First-principles data

amorphous-phase InGaZnO₄, In atom (with a share of the trapped electrons; neighbours O at 2.17, 2.22 and 2.23 Å; nearest metal Zn at 2.58 Å; 1.42 Å from the defect) at an O vacancy with one H 2.7 Å away (charge -1; as H on metal; the missing O was bonded to 1 In and 3 Zn; the metals nearest to the vacant site are In at 1.4 Å, Zn at 2.2 Å, Zn at 2.4 Å, Zn at 3.0 Å and In at 3.2 Å) by r2SCAN ΔSCF (remark: not checked against measurements; a learned potential made the glass; metals trap two of the electrons, and in HSE06 such forms are almost never as stable as charge +1; includes a lasting rearrangement of the glass; without the cell's charged background, about 0.2 eV higher per unit of positive charge) → In 3d BE shift vs. mean In BE of the defect-free film -0.33 eV
a-In-Ga-O (cation ratio In:Ga = 1:1), In atom (with a share of the trapped electrons; neighbours O at 2.11, 2.12, 2.25 and 2.26 Å; nearest metal Ga at 2.67 Å; 3.15 Å from the defect) at interstitial H (charge -1; as a hydroxyl; nearest metals Ga at 2.3 Å, Ga at 2.5 Å, In at 2.5 Å, In at 3.2 Å and In at 3.2 Å) by HSE06 ΔSCF on r2SCAN geometries (remark: not checked against measurements; a learned potential made the glass; metals trap two of the electrons, and in HSE06 such forms are almost never as stable as charge +1; includes a lasting rearrangement of the glass; without the cell's charged background, about 0.2 eV higher per unit of positive charge) → In 3d BE shift vs. mean In BE of the defect-free film -0.54 eV
amorphous In-Ga oxide (In:Ga = 1:2), In atom (neighbours O at 2.10, 2.19, 2.20, 2.26 and 2.30 Å; H at 1.80 Å; nearest metal Ga at 3.03 Å; 1.8 Å from the defect) at an O vacancy with one H 2.3 Å away (charge -1; as H on metal; the missing O was bonded to 1 In and 3 Ga; the metals nearest to the vacant site are Ga at 1.6 Å, Ga at 1.7 Å, Ga at 2.3 Å, In at 2.7 Å and Ga at 3.3 Å) by LAK ΔSCF on r2SCAN geometries (remark: not checked against measurements; a learned potential made the glass; metals trap two of the electrons, and in HSE06 such forms are almost never as stable as charge +1; without the cell's charged background, about 0.2 eV higher per unit of positive charge) → In 3d BE shift vs. mean In BE of the defect-free film -0.43 eV
amorphous indium gallium zinc oxide with an atomic ratio of In:Ga:Zn = 4:1:1, In atom (neighbours O at 2.13, 2.14, 2.14 and 2.15 Å; H at 1.85 Å; nearest metal In at 3.28 Å; 1.85 Å from the defect) at interstitial H (charge -1; as H on metal; nearest metals In at 1.8 Å, In at 2.1 Å, Zn at 3.0 Å, In at 3.1 Å and In at 3.4 Å) by HSE06 ΔSCF on r2SCAN geometries (remark: not checked against measurements; a learned potential made the glass; usually not the lowest form at this charge; without the cell's charged background, about 0.2 eV higher per unit of positive charge) → In 3d BE shift vs. mean In BE of the defect-free film -0.05 eV
amorphous-phase In₂O₃, In atom (with a share of the trapped electrons; neighbours O at 2.07, 2.15 and 2.27 Å; nearest metal In at 2.75 Å; 3.99 Å from the defect) at interstitial H (charge -1; as a hydroxyl; nearest metals In at 2.6 Å, In at 2.7 Å, In at 2.7 Å, In at 2.9 Å and In at 2.9 Å) by HSE06 ΔSCF on r2SCAN geometries (remark: not checked against measurements; a learned potential made the glass; metals trap two of the electrons, and in HSE06 such forms are almost never as stable as charge +1; includes a lasting rearrangement of the glass; without the cell's charged background, about 0.2 eV higher per unit of positive charge) → In 3d BE shift vs. mean In BE of the defect-free film -0.14 eV
amorphous In-Ga oxide (In:Ga = 3:1), In atom (neighbours O at 2.01, 2.18, 2.19, 2.31 and 2.34 Å; H at 1.86 Å; nearest metal In at 3.12 Å; 1.86 Å from the defect) at an O vacancy holding one H (charge +1; as H on metal; the missing O was bonded to 3 In and 1 Ga; nearest metals In at 2.0 Å, In at 2.1 Å, Ga at 2.1 Å, In at 2.7 Å and Ga at 3.7 Å) by HSE06 ΔSCF on r2SCAN geometries (remark: not checked against measurements; a learned potential made the glass; without the cell's charged background, about 0.2 eV higher per unit of positive charge) → In 3d BE shift vs. mean In BE of the defect-free film -0.07 eV
a-In-Zn-O (cation ratio In:Zn = 1:1), nearest metal to an H on metal at interstitial H (charge -1) by r2SCAN ΔSCF (remark: not checked against measurements; a learned potential made the glass; without the cell's charged background, about 0.2 eV higher per unit of positive charge; some sites aren't minima in HSE06; some sites include a lasting rearrangement of the glass; most sites probably have a lower form) → mean shift in In 3d core-electron binding energy (ΔCEBE) across 11 sites where the atom is indium, measured from that element's average in the defect-free film -0.14 eV, lowest In 3d chemical shift from the mean indium binding energy in the defect-free film (11 sites where the atom is indium) -0.43 eV, In 3d core-level binding energy shift relative to the In average in the defect-free film (maximum over 11 sites where the atom is In) 0.41 eV, chemical shift of the In 3d binding energy with respect to its average in the defect-free film, averaged over the 5 In atoms bound to 4 O and 1 H -0.16 eV, chemical shift of the In 3d binding energy with respect to its average in the defect-free film, averaged over the 5 In atoms bound to 5 O and 1 H -0.23 eV
zinc-blende InP (F-43m), Ir on In's site, charge +2, atom: In with 4 P at 2.54 to 2.66 Å, 4.1 Å from the defect by r2SCAN ΔSCF (remark: such values missed their lab check, which had only other elements; one k-point can split like atoms by about 0.3 eV) → EB(In 3d) − EB(In 3d, perfect crystal) 0.40 eV, initial-state component of the indium 3d XPS chemical shift, referenced to the defect-free host 0.48 eV, core-hole screening component of the indium 3d XPS chemical shift vs. the defect-free crystal -0.08 eV